According to r²SCAN, LaFe5 (P6/mmm, no. 191) has a magnetization of 1.50 T and an electron spin polarisation at εF of -64 %.

At the HSE06 level, Sr2AlHO3 (I4mm, no. 107) shows a computed band gap Eg of 5.25 eV.

At the HSE06 level, LiNpMo2O8 (C2, no. 5) shows a computed minimum direct band gap of 1.62 eV.

At the r²SCAN level, Sc3CoAg (Fmmm, no. 69) shows an electronic DOS at the Fermi energy of 0.60 per eV per atom.

At the r²SCAN level, GdRhIn2 (Cmcm, no. 63) shows a stiffness coefficient c11 of 133 GPa, a stiffness coefficient c12 of 68.7 GPa, a stiffness coefficient c13 of 96.3 GPa, a stiffness coefficient c22 of 130 GPa, a stiffness coefficient c23 of 74.2 GPa and a stiffness coefficient c33 of 108 GPa.

At the r²SCAN level, YScRh4 (F-43m, no. 216) shows an incompressibility of 177 GPa.

At the r2SCAN+rVV10 level, C8H13N2O5P (Pc, no. 7) shows an energy above the ground-state hull of 235 meV/atom, a cohesion energy of 4.62 eV per atom and a ρ_calc of 1.62 g/cm³.

At the r2SCAN+U level, Cd2PuO5 (Cmcm, no. 63) shows a computed band gap Eg of 1.22 eV.

At the r²SCAN level, Ca5Mg6 (C2/m) shows a plasma frequency ωp of 3.81 eV, a square root of the mean-square Fermi velocity of 5.17 ×10⁵ m/s, a product of resistivity and mean free path of 19.4 ×10⁻¹⁶ Ω m², a ħω_p,min of 3.63 eV, a Drude plasma energy (maximum over directions) of 3.98 eV and a figure of merit ρλ along the optimal transport axis of 17.4 ×10⁻¹⁶ Ω m².

According to r²SCAN, Sr2Pd3In (P63/mmc, no. 194) has an EFG Vzz (Sr) of 0.87 ×10²¹ V/m², an EFG asymmetry parameter η at the Sr site of 0.00, a Sr quadrupolar coupling constant CQ (absolute value) of 6.41 MHz, a highest zero-field quadrupole resonance frequency of the Sr nuclei of 1.07 MHz, an EFG Vzz (Pd) of -8.81 ×10²¹ V/m² and an EFG asymmetry parameter η at the Pd site of 0.14.

According to r²SCAN, Ti2Nb3B6 (Cmmm, no. 65) has an unscreened Drude plasma energy of 3.63 eV, an unscreened plasma energy (minimum over polarisation directions) of 2.97 eV, a lowest volume plasmon energy Ep of 22.13 eV, a solar-weighted absorptance of an optically thick sample of 45 %, a visible light transmittance of a 10 nm film of 26 % and a hyperbolic spectral bandwidth Δ(ħω) of 0.00 eV.

At the r²SCAN level, YHg3 (P63/mmc, no. 194) shows an interband contribution to ε2 at 0.5 eV of 104, an interband contribution to ε2 at 0.75 eV of 60, an interband contribution to ε2 at 1 eV of 47, an interband contribution to ε2 at 1.25 eV of 33, an interband contribution to ε2 at 1.5 eV of 26 and an interband contribution to ε2 at 2 eV of 13.

At the r²SCAN level, Ba3MgRh2O9 (P63/mmc, no. 194) shows an electronic DOS at the Fermi energy of 0.26 per eV per atom.

At the r²SCAN level, LaCo2 (P6/mmm, no. 191) shows a real dielectric function ε1(633 nm) of 9.6 and an ε″(633 nm) of 35.

At the r²SCAN level, Cu2GaSe2S (Cc) shows an electron occupation of the 3d subshell per copper atom of 9.6, a copper 3d band centre (filled states only, Fermi level at zero) of -2.20 eV, an electron occupation of the 4s subshell per gallium atom of 1.0, a gallium 4s band centre (filled states only, Fermi level at zero) of -7.75 eV, an electron occupation of the 4p subshell per gallium atom of 1.7 and an electron occupation of the 4p subshell per selenium atom of 4.6.

At the r2SCAN+rVV10 level, C12H14N6Ni (P-1, no. 2) shows a mean Bader atomic volume of nickel of 11.6 Å3, a mean Bader atomic volume of carbon of 10.3 Å3, a mean Bader atomic volume of nitrogen of 18.9 Å3 and a mean Bader atomic volume of hydrogen of 5.0 Å3.

According to r2SCAN+rVV10, Th2AsI2 (P-3m1, no. 164) has an electronic DOS at the Fermi energy of 0.44 per eV per atom.

According to r²SCAN, ZrPTe (Immm, no. 71) has an electronic DOS at the Fermi energy of 0.076 per eV per atom.

At the r²SCAN level, Sr3Pd2Ga4 (C2/m) shows a Sr 4d partial density of states at the Fermi level per eV per Sr atom of 0.40, a Pd 4d partial density of states at the Fermi level per eV per Pd atom of 0.22, a Ga 4s partial density of states at the Fermi level per eV per Ga atom of 0.039 and a Ga 4p partial density of states at the Fermi level per eV per Ga atom of 0.73.

At the r2SCAN+rVV10 level, C9H12O8Zn (P-1) shows a CBM effective mass of 3.60 m_e.

According to r²SCAN, Ca2YPd2 (P4/mbm, no. 127) has an unscreened Drude plasma energy of 2.80 eV, an unscreened plasma energy (minimum over polarisation directions) of 2.58 eV, a lowest volume plasmon energy Ep of 9.76 eV, a plasmonic figure of merit −ε′/ε″ at 633 nm of 0.28, a solar-weighted absorptance of an optically thick sample of 43 % and a visible light transmittance of a 10 nm film of 36 %.

At the r²SCAN level, Zr3Zn2O (P4132, no. 213) shows a Zn quadrupolar coupling constant CQ (absolute value) of 11.6 MHz, a highest zero-field quadrupole resonance frequency of the Zn nuclei of 3.49 MHz, an EFG Vzz (O) of 0.87 ×10²¹ V/m², an EFG asymmetry parameter η at the O site of 0.00, an O quadrupolar coupling constant CQ (absolute value) of 0.539 MHz and a highest zero-field quadrupole resonance frequency of the O nuclei of 0.162 MHz.

At the r²SCAN level, LaNi6Zn6 (Immm, no. 71) shows an incompressibility of 132 GPa.

According to r2SCAN+rVV10, LiMn3Se2S4 (P-3m1) has an electronic DOS at the Fermi energy of 0.33 per eV per atom.

According to r²SCAN, Ag3TiF7 (R3m, no. 160) has a conduction-band effective mass parallel to the ab plane of 0.82 m_e and a me*[001] of 0.58 m_e.

At the r²SCAN level, CaMgSe2 (R-3m) shows a cell volume per atom of 23.2 A^3/atom.

At the r²SCAN level, RhPd6Pt (P4/mmm) shows a mean Bader atomic volume of rhodium of 14.8 Å3, a mean Bader atomic volume of palladium of 14.6 Å3 and a mean Bader atomic volume of platinum of 17.0 Å3.

According to r²SCAN, AuGa2 (Fm-3m) has an incompressibility of 88 GPa.

At the r²SCAN level, SrSnWO6 (P-31c) shows a formation energy of -2.42 eV per atom.

According to r²SCAN, Sr2Ca6IrPt (Fm-3m, no. 225) has a stiffness coefficient c11 of 61.8 GPa, a stiffness coefficient c12 of 13.9 GPa and a stiffness coefficient c44 of 12.9 GPa.

At the r²SCAN level, ZnS2O6F2 (P-3, no. 147) shows an Eg (r2SCAN, no SOC) of 5.97 eV.

According to r²SCAN, Ta3Ga2N (P4132, no. 213) has a L* value of 78, a CIELAB red-green coordinate a* of -2, a b* coordinate in CIELAB colour space of 4 and a CIELAB chroma C* of 4.